DFT results

r2SCAN+rVV10 predicts that monoclinic C₁₃H₁₆O₅ (space group C2, No. 5) has an energy spacing of the two uppermost valence bands of 0.08 eV.
DFT (r2SCAN) gives rhombohedral Ba₃CdO₆Pt (space group R3̄c, No. 167) an energy spacing of the two uppermost valence bands of 0.00 eV.
DFT (r2SCAN) predicts that CeHf7O16 (space group P-1) has an energy spacing of the two uppermost valence bands of 0.03 eV.
r2SCAN+rVV10 gives triclinic C₁₄H₁₆N₂O (space group P1̄, No. 2) an energy spacing of the two uppermost valence bands of 0.14 eV.
DFT (r2SCAN) gives rhombohedral BTO an energy spacing of the two uppermost valence bands of 0.02 eV.
DFT (r2SCAN) predicts that tetragonal Ce₂N₂Te (space group I4/mmm, No. 139) has an energy spacing of the two uppermost valence bands of 0.00 eV.
r2SCAN+rVV10 gives RbGeI2Br (space group Cm) an energy spacing of the two uppermost valence bands of 1.43 eV.
DFT (r2SCAN) gives monoclinic Cs₄O₆RbRe (space group C2/m, No. 12) an energy spacing of the two uppermost valence bands of 0.02 eV.
DFT (r2SCAN) gives Ag2BiScS4 (space group P2/m) an energy spacing of the two uppermost valence bands of 0.56 eV.
r2SCAN+rVV10 gives tetragonal C₁₂H₁₂BBrCdN₈ (space group P4/n, No. 85) an energy spacing of the two uppermost valence bands of 0.00 eV.
r2SCAN+rVV10 gives tetragonal Cl₅H₈N (space group I4₁/a, No. 88) an energy spacing of the two uppermost valence bands of 0.00 eV.
r2SCAN+rVV10 gives monoclinic I₄KRbTl₂ (space group P2/m, No. 10) an energy spacing of the two uppermost valence bands of 0.10 eV.
DFT (r2SCAN) predicts that monoclinic lanthanum tungsten nitride (space group C2/c, No. 15) has an energy spacing of the two uppermost valence bands of 0.01 eV.
r2SCAN+rVV10 gives tetragonal AgBaFPo (space group P4/nmm, No. 129) an energy spacing of the two uppermost valence bands of 0.00 eV.
DFT (r2SCAN) gives tetragonal OsPdSb₂Ti₂ (space group I4̄2d, No. 122) an energy spacing of the two uppermost valence bands of 0.00 eV.
DFT (r2SCAN) predicts that orthorhombic AcBiF₈Na₂ (space group Pmmm, No. 47) has an energy spacing of the two uppermost valence bands of 1.20 eV.
DFT (r2SCAN) predicts that monoclinic GeInKO₄ (space group P2₁/m, No. 11) has an energy spacing of the two uppermost valence bands of 0.33 eV.
r2SCAN+rVV10 gives C21H15N3O (space group P-1) an energy spacing of the two uppermost valence bands of 0.01 eV.
r2SCAN+rVV10 gives cubic Cl₈Na₆Sr (space group Fm3̄m, No. 225) an energy spacing of the two uppermost valence bands of 0.00 eV.
r2SCAN+rVV10 gives C5H9NO6P2S (space group P-1) an energy spacing of the two uppermost valence bands of 0.30 eV.
r2SCAN+rVV10 gives Li2AgScBr6 (space group R3) an energy spacing of the two uppermost valence bands of 0.00 eV.
r2SCAN+rVV10 predicts that Rb3VTeSe3 (space group R3m) has an energy spacing of the two uppermost valence bands of 0.03 eV.
DFT (r2SCAN) predicts that tetragonal FH₅K₂Si (space group I4mm, No. 107) has an energy spacing of the two uppermost valence bands of 2.09 eV.
r2SCAN+rVV10 gives monoclinic BaCeNa₂Se₄ (space group P2/m, No. 10) an energy spacing of the two uppermost valence bands of 0.20 eV.